Zr3NiRh2Ga3 (space group P-62m) by r2SCAN -> mean interband ε2 from 800 to 2500 nm 27
Ca3Pd2Sb3 (space group Cmcm) by r2SCAN -> formation energy -1.02 eV per atom
Rb2CuAsO4 (space group P21/m) by HSE06 -> theoretical least direct gap 3.51 eV, theoretical band gap with spin-orbit coupling 3.51 eV
CuAg8Zn2 (space group C2/m) by r2SCAN -> mean Bader basin volume (Cu) 13.5 Å³, mean Bader basin volume (Ag) 17.2 Å³, mean Bader basin volume (Zn) 13.6 Å³
Ca4As2Se (space group Fd-3m) by r2SCAN+rVV10 -> mean Bader charge (Ca) 1.44 e, mean Bader charge (As) -2.10 e, mean Bader charge (Se) -1.58 e
Y4Ir2Au (space group R-3m) by r2SCAN -> reflectance (450 nm) 41 %, reflectance (550 nm) 49 %, reflectance (633 nm) 52 %, reflectance (650 nm) 51 %
PbFePuO5 (space group C2/c) by r2SCAN+U -> electrons per atom (filled shells, Pu 6d) 1.6, band centre from the valence band top (filled shells, Pu 6d) -3.72 eV, electrons per atom (filled shells, Pu 5f) 4.6, band centre from the valence band top (filled shells, Pu 5f) -1.85 eV, electrons per atom (filled shells, O 2p) 4.8, band centre from the valence band top (filled shells, O 2p) -2.53 eV
KCo2PdBr8 (space group P-1) by r2SCAN+U+rVV10 -> nearest neighbours (Co–Br) 2.34 Å, nearest neighbours (Pd–Br) 2.49 Å, nearest neighbours (K–Br) 3.62 Å
CoCrTeO6 (space group P-31c) by r2SCAN+U -> resistivity times mean free path along worst axis 78.2 ×10⁻¹⁶ Ω m², spin polarisation of current -100 %
Sc6NiSb2 (space group P-62m) by r2SCAN -> volume 22.0 Å³ per atom
Ba8As5Se (space group I-4) by r2SCAN+rVV10 -> elastic constant (C16) -0.1 GPa
Tl2Mn3F8 (space group C2/m) by r2SCAN+U -> net magnetic moment 1.15 μB per atom
La2Ru2CP2 (space group C2/m) by r2SCAN -> states at the Fermi level 0.53 per eV per atom
Sc2PdPt9 (space group P4/mmm) by r2SCAN -> mean Bader basin volume (Sc) 9.0 Å³, mean Bader basin volume (Pd) 13.9 Å³, mean Bader basin volume (Pt) 17.2 Å³
Sr3TiMo2O9 (space group C2) by r2SCAN+U -> net magnetic moment 0.00 μB per atom
Zr3Pd4Bi4 (space group Pm) by r2SCAN -> volume 22.7 Å³ per atom
Pd2SnSb (space group Pbcm) by r2SCAN -> electrons per atom (filled shells, Sb 5s) 1.7, band centre from the Fermi level (filled shells, Sb 5s) -9.66 eV, electrons per atom (filled shells, Sb 5p) 3.2, band centre from the Fermi level (filled shells, Sb 5p) -3.59 eV
lithium hydrogen difluoride (space group R-3m) by r2SCAN -> bulk over shear modulus 3.01, longitudinal sound speed 5.90 km/s, transverse sound speed 2.83 km/s, mean sound speed 3.18 km/s, Debye temperature 468 K, minimum lattice thermal conductivity 1.6 W/(m K)
MgNi4P3 (space group P4/mmm) by r2SCAN -> wavelength (dip in reflectance) 540 nm, reflectance (dip in reflectance) 35 %
NaRaScSi2O7 (space group P21/m) by r2SCAN shifted to the HSE06 gap -> onset of direct absorption at 1 per μm 6.69 eV, theoretical onset above band gap 0.48 eV, onset of direct absorption at 10 per μm 6.93 eV, direct absorption at 589 nm 0.00 per μm, efficiency of an ideal solar cell 0.5 μm thick by direct absorption 0.0 %
Y5Se7 (space group C2/m) by r2SCAN+rVV10 -> unscreened plasma energy of free electrons 2.04 eV, least unscreened plasma energy over polarisations 0.93 eV, lowest plasmon 1.08 eV, width of clear window above plasmon 0.11 eV, sunlight absorbed by an opaque piece 76 %, daylight through a 10 nm film 85 %
La2Pd3ZnAs4 (space group P-4m2) by r2SCAN -> colour CIELAB (L*) 74, colour CIELAB (a*) -2, colour CIELAB (b*) -1, colour CIELAB (C*) 2
Ca4Rh7Bi6 (space group Im-3m) by r2SCAN -> field gradient Vzz (Ca) 4.46 ×10²¹ V/m², field gradient's asymmetry (Ca) 0.00, quadrupole coupling size (Ca) 4.40 MHz, highest NQR line (Ca) 0.943 MHz, field gradient Vzz (Bi) 13.4 ×10²¹ V/m², field gradient's asymmetry (Bi) 0.00
ThMn2Si2 (space group I4/mmm) by r2SCAN -> elastic constant (C11) 202 GPa, elastic constant (C12) 74.9 GPa, elastic constant (C13) 57.3 GPa, elastic constant (C33) 174 GPa, elastic constant (C44) 88.8 GPa, elastic constant (C66) 89.4 GPa
rhombohedral scandium trifluoride (space group R-3c) by r2SCAN shifted to the HSE06 gap -> refractive index at long wavelengths 1.43, electronic permittivity 2.04, refractive index at 589 nm 1.44, birefringence at long wavelengths 0.001, birefringence at 589 nm 0.001, Abbe number 76 [measured: ScF3 (Pm-3m): refractive index = 1.401 (at 589 nm, only one index listed)]
K4OBrCl (space group Cmcm) by r2SCAN+rVV10 -> distance to the next valence band 0.00 eV
HfZr9Sn2 (space group P4/mmm) by r2SCAN -> field gradient Vzz (Hf) -18.4 ×10²¹ V/m², field gradient's asymmetry (Hf) 0.00, quadrupole coupling size (Hf) 1499 MHz, highest NQR line (Hf) 321 MHz, field gradient Vzz (Sn) 0.30 ×10²¹ V/m², field gradient's asymmetry (Sn) 0.00
Au2AgIn (space group I-4m2) by r2SCAN -> states at the Fermi level 0.28 per eV per atom
Rb3Np3ZrS8 (space group R-3m) by r2SCAN+rVV10 -> electron density of states mass 0.30 m_e, effective density of conduction states at 300 K 4e+18 per cm³, distance to the next conduction band of its spin 0.24 eV, distance to the conduction bottom of the other spin 0.35 eV, hole mass 1.1 m_e, hole density of states mass 1.6 m_e
Ba7In4Ge9 (space group Fmm2) by r2SCAN -> electrons per atom (filled shells, Ba 5p) 6.0, band centre from the Fermi level (filled shells, Ba 5p) -13.94 eV, electrons per atom (filled shells, In 5s) 1.2, band centre from the Fermi level (filled shells, In 5s) -5.79 eV, electrons per atom (filled shells, In 5p) 2.3, band centre from the Fermi level (filled shells, In 5p) -3.26 eV
Ca2Cu4AgGe3 (space group P-4m2) by r2SCAN -> plasma frequency 4.94 eV, rms Fermi velocity 6.73 ×10⁵ m/s, resistivity times mean free path 14.2 ×10⁻¹⁶ Ω m², lowest plasma frequency 3.88 eV, highest plasma frequency 5.40 eV, resistivity times mean free path along best axis 12.0 ×10⁻¹⁶ Ω m²
Nb2W5 (space group R-3m) by r2SCAN -> reflectance (450 nm) 53 %, reflectance (550 nm) 56 %, reflectance (633 nm) 60 %, reflectance (650 nm) 60 %